Within transition-state theory on ωB97M-V//r²SCAN+rVV10, the reaction OH* + EtSH → SEt* + H2O (EtSH = ethanethiol) on model SiOCH: methylated a-SiO$_{2}$, 2.8 Si-CH$_{3}$ nm⁻², 1.4 OH nm⁻² (1.45 nm² supercell, gas pressure 10 Pa) (remark: r2SCAN+rVV10 missed its lab check on sticking probabilities; one patch of a glass that a learned potential made; the slab may have a lower form; with estimated vibrations) is found to have an activation energy for reaction out of the adsorbed state from the Arrhenius equation at 250 °C of 1.74 eV, a log10[k(250 °C)/s⁻¹] for the adsorbed precursor state reacting of -5.3, a log10 k$_{r}$ (reverse reaction, k$_{r}$ in s⁻¹) at 250 °C of 2.5 and a log10 γ (γ = reaction probability per collision) at 250 °C of -16.4.

The reaction MoF6 → MoF5* + F* (with one of the surface's OH pulled off it and onto the Mo, so that the unit has no bond to the surface) on amorphous MoO3 with 4.1 OH per nm² (a model of molybdenum's native oxide) (1.46 nm² cell, gas at 10 Pa) was studied in transition-state theory on optB88-vdW//r²SCAN+rVV10 (remark: r2SCAN+rVV10 missed its lab check on sticking probabilities; from a constrained structure, not a true saddle; one patch of a glass that a learned potential made; with estimated vibrations), where its activation energy for reaction out of the adsorbed state from the Arrhenius equation at 250 °C equals 0.36 eV, its log10[k(250 °C)/s⁻¹] for the adsorbed precursor state reacting equals 10.5 and its log10 of forward reaction events per site per second at 250 °C, disregarding the reverse reaction equals -0.4.

Within transition-state theory on r²SCAN+rVV10, the reaction MoCl5 → MoCl4* + Cl* at a full inhibitor layer of pyridine (bound by pyridine → C5H4N* + ½ H2; 4.7 per nm²) on bare W(110) (1.48 nm² cell, gas at 10 Pa) (remark: not checked against measurements; each molecule is taken to wait as the bound ion; from a constrained structure, not a true saddle; the adsorbed precursor is ionized, so this holds only at about one per cell; the inhibitors move aside, over an unknown barrier; the top may be a constrained point on the way into the layer; with estimated vibrations) is found to have an activation energy for reaction out of the adsorbed state from the Arrhenius equation at 400 °C of 0.92 eV, a log10 of the frequency factor for reaction of the adsorbed molecule in s⁻¹ at 400 °C of 12.2, a log10[k(400 °C)/s⁻¹] for the adsorbed precursor state reacting of 5.3 and a log10 of forward reaction events per site per second at 400 °C, disregarding the reverse reaction of 4.1.

Within transition-state theory on optB88-vdW//r²SCAN+rVV10, the reaction O-H* + HfCl4 → O-HfCl3* + HCl at a full inhibitor layer of bis(dimethylamino)dimethylsilane (bound by SiMe2(NMe2)2 + H* → SiC4H12N* + C2H7N; 1.8 per nm²), less one molecule per cell, on non-crystalline Al$_{2}$O$_{3}$ with 7.2 surface OH groups per square nanometer (1.11 nm² supercell, gas pressure 10 Pa) (remark: not checked against measurements; one patch of a glass that a learned potential made; the slab has a lower form; with estimated vibrations) is found to have an activation energy for reaction out of the adsorbed state from the Arrhenius equation at 250 °C of 0.94 eV, a log10[k(250 °C)/s⁻¹] for the adsorbed precursor state reacting of 4.1, a log10 k$_{r}$ (reverse reaction, k$_{r}$ in s⁻¹) at 250 °C of 11.8, an Arrhenius activation energy for product desorption into the gas phase at 250 °C of 0.19 eV, a log10(k$_{des}$/s⁻¹) of the gaseous product at 250 °C of 12.7 and a log10 γ (γ = reaction probability per collision) at 250 °C of 0.0.

The reaction N-H* + TiBr4 → N-TiBr3* + HBr on amorphous Si$_{3}$N$_{4}$ with 4.3×10¹⁴ cm⁻² NH$_{2}$ and 4.3×10¹⁴ cm⁻² NH (1.16 nm² supercell, gas pressure 10 Pa) was studied in transition-state theory on ωB97M-V//r²SCAN+rVV10 (remark: r2SCAN+rVV10 missed its lab check on sticking probabilities; includes a surface proton's move; its edge-sharing tetrahedra may be unusually reactive; one patch of a glass that a learned potential made; the saddle may be that of another motion; the slab has a lower form), where its activation energy for reaction out of the adsorbed state from the Arrhenius equation at 250 °C equals 1.36 eV and its log10[k(250 °C)/s⁻¹] for the adsorbed precursor state reacting equals -0.1.

Within transition-state theory on r²SCAN+rVV10, the reaction O-H* + HfCl4 → O-HfCl3* + HCl at a full inhibitor layer of trimethoxy(phenyl)silane (bound by SiPh(OMe)3 + H* → SiC8H11O2* + CH4O; 2.5 per nm²) on non-crystalline HfO$_{2}$ with 6.7 surface OH groups per square nanometer (1.19 nm² supercell, gas pressure 10 Pa) (remark: not checked against measurements; an unconfirmed saddle; one patch of a glass that a learned potential made; other bonds change too; with estimated vibrations) is found to have an activation energy for reaction out of the adsorbed state from the Arrhenius equation at 250 °C of 1.37 eV, a log10 of the frequency factor for reaction of the adsorbed molecule in s⁻¹ at 250 °C of 13.1, a log10[k(250 °C)/s⁻¹] for the adsorbed precursor state reacting of -0.1, a log10 k$_{r}$ (reverse reaction, k$_{r}$ in s⁻¹) at 250 °C of 8.5 and a log10 γ (γ = reaction probability per collision) at 250 °C of -9.6.

The reaction Hf(OiPr)4 → C12H27HfO4* + H* (by C-H scission; Hf(OiPr)4 = tetraisopropoxohafnium) at a full inhibitor layer of aniline (bound by aniline → C6H6N* + ½ H2; 5.4 per nm²), less one molecule per cell, on clean Cu(111) surface (1.48 nm² supercell, gas pressure 10 Pa) was studied in transition-state theory on optB88-vdW//r²SCAN+rVV10 (remark: not checked against measurements; with estimated vibrations), where its activation energy for reaction out of the adsorbed state from the Arrhenius equation at 250 °C equals 1.83 eV, its log10[k(250 °C)/s⁻¹] for the adsorbed precursor state reacting equals -5.7, its log10 k$_{r}$ (reverse reaction, k$_{r}$ in s⁻¹) at 250 °C equals 7.9 and its log10 γ (γ = reaction probability per collision) at 250 °C equals -15.1.

The reaction SiMe2(nBu)(NMe2) → C8H20NSi* + H* (by C-H scission; SiMe2(nBu)(NMe2) = butyl(dimethylamino)dimethylsilane) on clean Ru(0001) surface (1.01 nm² supercell, gas pressure 10 Pa) was studied in transition-state theory on rev-vdW-DF2//r²SCAN+rVV10 (remark: this method missed its lab check on sticking probabilities; crowded by its periodic images), where its activation energy for reaction out of the adsorbed state from the Arrhenius equation at 250 °C equals 0.20 eV, its log10[k(250 °C)/s⁻¹] for the adsorbed precursor state reacting equals 10.3, its log10 k$_{r}$ (reverse reaction, k$_{r}$ in s⁻¹) at 250 °C equals 3.2 and its log10 γ (γ = reaction probability per collision) at 250 °C equals 0.0.

The reaction Mo(PhEt)2 → C16H19Mo* + H* (by C-H scission, on the surface's metal atoms; Mo(PhEt)2 = bis(ethylbenzene)molybdenum) on TiN (100), bare (1.16 nm² supercell, gas pressure 10 Pa) was studied in transition-state theory on r²SCAN+rVV10 (remark: this method missed its lab check on sticking probabilities; crowded by its periodic images), where its activation energy for reaction out of the adsorbed state from the Arrhenius equation at 250 °C equals 1.05 eV, its log10 of the frequency factor for reaction of the adsorbed molecule in s⁻¹ at 250 °C equals 12.4 and its log10[k(250 °C)/s⁻¹] for the adsorbed precursor state reacting equals 2.2.

Within transition-state theory on HSE06-D3(BJ)//r²SCAN+rVV10, the reaction O-H* + Ru(tmm)(CO)3 → O-Ru(CO)3(tmm·H)* (Ru(tmm)(CO)3 = tricarbonyl(trimethylenemethane)ruthenium) at a full inhibitor layer of aniline (bound by aniline + OH* → C6H6N* + H2O; 2.7 per nm²), less one molecule per cell, on non-crystalline TiO$_{2}$ with 4.1 surface OH groups per square nanometer (1.46 nm² supercell, gas pressure 10 Pa) (remark: not checked against measurements; an unconfirmed saddle; one patch of a glass that a learned potential made; with estimated vibrations) is found to have an activation energy for reaction out of the adsorbed state from the Arrhenius equation at 250 °C of 0.95 eV, a log10[k(250 °C)/s⁻¹] for the adsorbed precursor state reacting of 3.7, a log10 k$_{r}$ (reverse reaction, k$_{r}$ in s⁻¹) at 250 °C of 3.2 and a log10 of forward reaction events per site per second at 250 °C, disregarding the reverse reaction of -2.7.

The reaction WF6 → WF5* + F* on clean Co(0001) surface (0.84 nm² supercell, gas pressure 10 Pa) was studied in transition-state theory on rev-vdW-DF2//r²SCAN+rVV10 (remark: this method missed its lab check on sticking probabilities; a higher saddle may lie on the way), where its activation energy for reaction out of the adsorbed state from the Arrhenius equation at 250 °C equals 0.03 eV, its log10[k(250 °C)/s⁻¹] for the adsorbed precursor state reacting equals 12.5, its log10 k$_{r}$ (reverse reaction, k$_{r}$ in s⁻¹) at 250 °C equals 9.4 and its log10 of forward reaction events per site per second at 250 °C, disregarding the reverse reaction equals 0.7.

Within transition-state theory on rev-vdW-DF2//r²SCAN+rVV10, the reaction SiMe3(NHSiMe3) → C6H18NSi2* + H* (by C-H scission; SiMe3(NHSiMe3) = hexamethyldisilazane) on clean Mo(110) surface (1.12 nm² supercell, gas pressure 10 Pa) (remark: this method missed its lab check on sticking probabilities; with estimated vibrations) is found to have an activation energy for reaction out of the adsorbed state from the Arrhenius equation at 250 °C of 0.36 eV, a log10[k(250 °C)/s⁻¹] for the adsorbed precursor state reacting of 10.1, a log10 k$_{r}$ (reverse reaction, k$_{r}$ in s⁻¹) at 250 °C of -1.3 and a log10 γ (γ = reaction probability per collision) at 250 °C of -1.3.